Compound; Case; Method; Result
zinc blende GaN with Zn on 4.17% of the cation sites and Ti on 4.17% of the cation sites; stress-free, one quasi-random Ga44Zn2Ti2N48 cell; r2SCAN+rVV10; "effective coordination number of Ga 4.0; mean bond length of Ga 1.944 Å; effective coordination number of Ti 4.0; mean bond length of Ti 1.923 Å; effective coordination number of Zn 4.0; mean bond length of Zn 2.013 Å"
GaN:Zn (layered hexagonal, planarity enforced, Zn = 18.8% of cations, compensating V_N = 6.25% of N sites); σ = 0, single SQS configuration, Ga39Zn9N45; r2SCAN+rVV10; "effective coordination number of Ga 3.7; mean bond length of Ga 1.955 Å; effective coordination number of Zn 3.4; mean bond length of Zn 2.007 Å; effective coordination number of N 3.9; mean bond length of N 1.961 Å"
Gd-substituted wurtzite GaN (16.7% cation-site substitution); (0001) film, -1% biaxial strain, one Ga40Gd8N48 SQS; r2SCAN+rVV10; "effective coordination number of Ga 4.0; mean bond length of Ga 1.952 Å; effective coordination number of Gd 4.0; mean bond length of Gd 2.235 Å; effective coordination number of N 3.7; mean bond length of N 1.970 Å"
zinc-blende-type GaN alloyed with Lu at a cation fraction of 33.3%; σ = 0, single SQS configuration, Ga32Lu16N48; r2SCAN+rVV10; "effective coordination number of Ga 4.0; mean bond length of Ga 1.970 Å; effective coordination number of Lu 4.0; mean bond length of Lu 2.163 Å; effective coordination number of N 3.8; mean bond length of N 2.014 Å"